crystal & system & theory & remark & total electron-impact ionization cross section at 70 eV [Å²] & total electron-impact ionization cross section at 100 eV [Å²] & total electron-impact ionization cross section at 200 eV [Å²] & total electron-impact ionization cross section at 500 eV [Å²] & total electron-impact ionization cross section at 1000 eV [Å²] \\
\hline
gaseous GaH3(SMe2) & name: (dimethyl sulfide)trihydridogallium & binary-encounter-Bethe (BEB) theory on Hartree-Fock orbitals with an ωB97M-V threshold & not checked against measurements & 13.3 & 12.8 & 10.1 & 5.98 & 3.69 \\
gaseous SnH3(SMe) & name: trihydrido(methanethiolato)tin & binary-encounter-Bethe (BEB) theory on Hartree-Fock orbitals with an ωB97M-V threshold & not checked against measurements & 11.8 & 11.0 & 8.18 & 4.56 & 2.71 \\
gaseous SeOCl & name: chlorooxoselenium & binary-encounter-Bethe (BEB) theory on Hartree-Fock orbitals with an ωB97M-V threshold & not checked against measurements & 7.63 & 7.46 & 5.94 & 3.49 & 2.11 \\
gaseous SiCl2(NMe2)2 & name: dichlorobis(dimethylamino)silane & binary-encounter-Bethe (BEB) theory on Hartree-Fock orbitals with an ωB97M-V threshold & not checked against measurements & 23.9 & 23.2 & 18.4 & 10.7 & 6.47 \\
gaseous As(iPr)Cl2 & name: dichloro(isopropyl)arsine & binary-encounter-Bethe (BEB) theory on Hartree-Fock orbitals with an ωB97M-V threshold & not checked against measurements & 17.4 & 16.8 & 13.0 & 7.49 & 4.50 \\
gaseous AlBr2 & name: aluminium dibromide & binary-encounter-Bethe (BEB) theory on Hartree-Fock orbitals with an ωB97M-V threshold & not checked against measurements & 10.9 & 10.0 & 7.37 & 4.06 & 2.40 \\
gaseous La(NH2)3 & name: triamidolanthanum & binary-encounter-Bethe (BEB) theory on Hartree-Fock orbitals with an ωB97M-V threshold & not checked against measurements; Hartree-Fock's electronic state may differ from DFT's & 13.7 & 13.4 & 10.6 & 6.22 & 3.76 \\
gaseous GeMe3(NHtBu) & name: (tert-butylamino)trimethylgermane & binary-encounter-Bethe (BEB) theory on Hartree-Fock orbitals with an ωB97M-V threshold & not checked against measurements & 25.0 & 24.3 & 19.1 & 11.1 & 6.70 \\
gaseous GeMeCl2 & name: dichloro(methyl)germanium & binary-encounter-Bethe (BEB) theory on Hartree-Fock orbitals with an ωB97M-V threshold & not checked against measurements & 12.2 & 11.7 & 8.93 & 5.09 & 3.04 \\
gaseous Se(tBu)Cl & name: (tert-butyl)chloroselenium & binary-encounter-Bethe (BEB) theory on Hartree-Fock orbitals with an ωB97M-V threshold & not checked against measurements & 17.6 & 16.9 & 13.1 & 7.54 & 4.53 \\
gaseous Hf(OMe)4 & name: tetramethoxohafnium & binary-encounter-Bethe (BEB) theory on Hartree-Fock orbitals with an ωB97M-V threshold & not checked against measurements; Hartree-Fock's electronic state may differ from DFT's & 21.3 & 21.3 & 17.7 & 10.7 & 6.59 \\
gaseous AlMe2(NMe2) & name: (dimethylamido)dimethylaluminium & binary-encounter-Bethe (BEB) theory on Hartree-Fock orbitals with an ωB97M-V threshold & not checked against measurements & 16.9 & 16.3 & 12.7 & 7.37 & 4.44 \\
gaseous P(vinyl)3 & name: trivinylphosphine & binary-encounter-Bethe (BEB) theory on Hartree-Fock orbitals with an ωB97M-V threshold & not checked against measurements & 17.9 & 17.2 & 13.3 & 7.70 & 4.63 \\
gaseous RuCl2(CO)4 & name: tetracarbonyldichlororuthenium & binary-encounter-Bethe (BEB) theory on Hartree-Fock orbitals with an ωB97M-V threshold & not checked against measurements; Hartree-Fock's electronic state may differ from DFT's & 20.4 & 20.4 & 17.0 & 10.4 & 6.40 \\
gaseous ZnH(NH2) & name: amidohydridozinc & binary-encounter-Bethe (BEB) theory on Hartree-Fock orbitals with an ωB97M-V threshold & not checked against measurements & 6.00 & 5.95 & 5.03 & 3.25 & 2.09 \\
gaseous P(OEt)3 & name: triethoxyphosphine & binary-encounter-Bethe (BEB) theory on Hartree-Fock orbitals with an ωB97M-V threshold & not checked against measurements & 22.5 & 22.4 & 18.3 & 11.0 & 6.70 \\
gaseous Ge(SH)2 & name: bis(sulfanyl)germanium & binary-encounter-Bethe (BEB) theory on Hartree-Fock orbitals with an ωB97M-V threshold & not checked against measurements & 11.5 & 10.6 & 7.81 & 4.31 & 2.54 \\
gaseous TiH(NHMe)3 & name: hydridotris(methylamido)titanium & binary-encounter-Bethe (BEB) theory on Hartree-Fock orbitals with an ωB97M-V threshold & not checked against measurements; Hartree-Fock's electronic state may differ from DFT's & 20.2 & 19.7 & 15.8 & 9.32 & 5.66 \\
gaseous Co(SiH3)(CO)4 & name: tetracarbonyl(silyl)cobalt & binary-encounter-Bethe (BEB) theory on Hartree-Fock orbitals with an ωB97M-V threshold & not checked against measurements; its ionization threshold is unsure; Hartree-Fock's electronic state may differ from DFT's & 15.7 & 16.2 & 14.1 & 9.04 & 5.69 \\
gaseous RuCpCl(CO)2 & name: dicarbonylchloro(cyclopentadienyl)ruthenium & binary-encounter-Bethe (BEB) theory on Hartree-Fock orbitals with an ωB97M-V threshold & not checked against measurements; Hartree-Fock's electronic state may differ from DFT's & 22.8 & 22.7 & 18.5 & 11.2 & 6.84 \\
gaseous ZnEt(nBu) & name: butyl(ethyl)zinc & binary-encounter-Bethe (BEB) theory on Hartree-Fock orbitals with an ωB97M-V threshold & not checked against measurements & 19.2 & 18.8 & 15.2 & 9.18 & 5.68 \\
gaseous SiCl2(OH) & name: dichloro(hydroxo)silicon & binary-encounter-Bethe (BEB) theory on Hartree-Fock orbitals with an ωB97M-V threshold & not checked against measurements & 10.3 & 10.0 & 7.94 & 4.63 & 2.80 \\
gaseous SnBr2I & name: dibromoiodotin & binary-encounter-Bethe (BEB) theory on Hartree-Fock orbitals with an ωB97M-V threshold & not checked against measurements & 16.3 & 15.0 & 10.9 & 6.01 & 3.54 \\
gaseous WF4(OH) & name: tetrafluoro(hydroxo)tungsten & binary-encounter-Bethe (BEB) theory on Hartree-Fock orbitals with an ωB97M-V threshold & not checked against measurements; Hartree-Fock's electronic state may differ from DFT's & 7.95 & 8.68 & 8.12 & 5.44 & 3.48 \\